According to ωB97M-V//ωB97X-D3(BJ), the B⁺ + H⁻ ion-pair channel in gas-phase electron–BH collisions (remark: not checked against measurements) has a reaction threshold energy from thermochemistry at 0 K of 11.03 eV.